First-principles data

MoAl (110) [No. 227] (8.7 Å thick film) was studied in r²SCAN+D3(BJ)-ATM, where its N(E) within ~0.2 eV of E$_F$ equals 0.593 states/eV per atom.
Within vdW-DF2, a neutral interstitial carbon atom in TiCoAl$_4$ [No. 38] (36-site supercell) is found to have a N(E) within ~0.4 eV of E$_F$ of 0.542 states/eV per atom.
Within HSE06 hybrid DFT, ZrTiPdIn (110) [No. 99] (12.8 Å thick film) is found to have a N(E) within ~0.2 eV of E$_F$ of 0.604 states/eV per atom.
A neutral tantalum antisite on the aluminum site in Ta$_3$AlB$_8$ [No. 191] (relative to the pure elements, supercell of 48 atoms) was studied in DFT (PBEsol), where its formation energy equals -1.6 eV.
Within HSE06 hybrid DFT, the (100) surface of CaPbO3 [Pnma] (8.9 Å film) is found to have a γ$_{surf}$ of 1.0 J m-2.
Within PBEsol+D3(BJ), Cu$_2$HgSiS$_2$Se$_2$ (110) [No. 42] (5.6 Å thick film) (remark: doubtful: it includes the strain energy of another functional's geometry) is found to have a γ$_{surf}$ of 0.8 J m-2.
Ta$_6$NbCo$_6$ [No. 166] was studied in r2SCAN meta-GGA, where its frequency of the lowest Γ-point optical mode (negative values denote imaginary frequencies) equals 67.79 cm⁻¹.
Within r2SCAN meta-GGA, a neutral Fe-on-Al antisite in Fe6Al2B [P-62m] (27-atom cell) is found to have a N(E) within ~0.4 eV of E$_F$ of 0.500 states/eV per atom, a spin polarization P close to the Fermi level of -46.25 %, a net spin magnetization integrated over the cell of 47.08 Bohr magnetons and a highest spin magnetic moment among all atomic sites of 3.024 Bohr magnetons.
ZrIn$_3$ (100) [No. 139] (6.3 Å thick film) was studied in DFT (PBEsol), where its work function φ equals 4.2 eV.
A bismuth substitutional on tin in In$_2$SnTeO$_8$ [No. 65] (sublattice concentration 1/4) was studied in HSE06 hybrid DFT (remark: doubtful), where its computed largest energy gap near the Fermi level equals 1.368 eV.
A neutral tin-site vacancy in Sc$_2$ZnSnN$_4$ [No. 6] (32-site supercell) was studied in DFT (PBEsol) (remark: doubtful), where its net spin magnetization integrated over the cell equals 4 Bohr magnetons.
Zr$_2$Fe$_2$In [No. 127] was studied in PBEsol+DMFT, where its largest screened d-shell local moment in the paramagnetic phase equals 0.893 Bohr magnetons and its largest instantaneous d-electron local moment equals 1.928 Bohr magnetons.
SrIrSi [No. 129] was studied in HISS, where its N(E) within ~0.4 eV of E$_F$ equals 0.397 states/eV per atom.
Within r2SCAN meta-GGA, Ti3VCN3 [R3m] is found to have an a-axis length of 2.980 Å, a lattice constant c of 29.25 Å, a density ρ of 5.503 g/cm^3, an avg. NN distance r$_{NN}$ of 2.093 Å and a smallest interatomic separation of 2.058 Å.
Within vdW-DF-C09, Sb$_4$SeTe$_5$ [No. 10] is found to have an E$_f$ of -0.2 eV atom⁻¹.
Within SOGGA11, Pt$_3$CuNiAl$_3$ [No. 107] (remark: doubtful: it includes the strain energy of another functional's geometry) is found to have an E$_{mix}$ (ref. Pt$_3$Cu$_2$Al$_3$ and Pt$_3$Ni$_2$Al$_3$, both P4mm) of 1.808 meV atom⁻¹.
Within rev-vdW-DF2, a tin substitutional on aluminum in LuIrAl [No. 189] (x_Sn = 11.1%) is found to have a N(E) within ~0.4 eV of E$_F$ of 0.523 states/eV per atom.
Within rVV10, a sheet of ZrSnS2Se2 [Pmn21] (1 layer) is found to have an E$_f$ of -0.8 eV atom⁻¹.
Zr substituting for W (12-fold site) in W [Pm-3n] (1 in 32) was studied in DFT (PBEsol), where its N(E) within ~0.4 eV of E$_F$ equals 0.481 states/eV per atom.
A copper substitutional on rhodium in ZrRh$_3$B [No. 221] (sublattice concentration 1/24) was studied in BLYP (remark: doubtful: it includes the strain energy of another functional's geometry), where its substitutional energy equals 2.0 eV.
Within DFT (PBEsol), SnSiGe$_2$ (110) [No. 44] (7.8-Å-thick slab passivated with hydrogen) is found to have an electron affinity (EA) of 3.3 eV.
Mn$_5$BGe$_3$ [No. 193] was studied in PBEsol+DMFT, where its largest screened d-shell local moment in the paramagnetic phase equals 2.005 Bohr magnetons and its largest instantaneous d-electron local moment equals 2.660 Bohr magnetons.
Tl$_3$AlGa$_2$Se$_4$Te$_2$ [No. 8] was studied in rVV10, where its mean atomic volume equals 31 Å^3/atom.
A two-dimensional crystal of thallium bromide (TlBr) [No. 63] (2L) was studied in rev-vdW-DF2, where its electron affinity (EA) equals 2.9 eV.
Within DFT-LDA, molybdenum triiodide (MoI$_3$) [No. 59] (remark: doubtful: the run may have ended in a false, metastable or unconverged electronic or spin state) is found to have a highest spin magnetic moment among all atomic sites of 0.000 Bohr magnetons.
Within r²SCAN+rVV10, a phosphorus substitutional on nitrogen (next to 1 Al and 3 Ga) in InGa$_5$Al$_2$N$_8$ [No. 115] (sublattice concentration 1/16) is found to have a computed largest energy gap near the Fermi level of 1.680 eV and a computed E$_{LUMO}$ − E$_{HOMO}$ of 1.680 eV.
Within HSE06 hybrid DFT, a germanium substitutional on gallium in Ta$_{10}$Ga$_6$C [No. 162] (sublattice concentration 1/12) is found to have a N(E) within ~0.4 eV of E$_F$ of 0.341 states/eV per atom.
Within r2SCAN meta-GGA, a neutral indium-site vacancy in Sc$_3$In$_3$Al$_2$N$_8$ [No. 156] (relative to the pure elements, supercell of 32 atoms) is found to have a formation energy of 6.0 eV.
Within DFT (PBEsol), a sheet of HfSeH2 [R-3m] (2 layers) is found to have an electron affinity (EA) of 4.7 eV.
UPt (001) [No. 63] (7.9 Å thick film) was studied in BEEF-vdW, where its magnetic moment per atom equals 1.0 μB/atom.
Within rev-vdW-DF2, Sn3Te2S2 [C2/m] is found to have a mean atomic volume of 30 Å^3/atom.
Within r2SCAN meta-GGA, a neutral nickel-site vacancy in HfZrNi$_4$ [No. 216] (24-site supercell) is found to have an average outward relaxation of the first-neighbor shell around the defect of -0.042 Å and a maximum change in position of a host atom of 0.202 Å.